Simulation summary

compound, system, method, remark, total electron-impact ionization cross section at the peak [Å²]
gaseous Si(iBu)F2, name: difluoro(isobutyl)silicon, binary-encounter-Bethe (BEB) theory on Hartree-Fock orbitals with an ωB97M-V threshold, this method missed its lab check, 14.4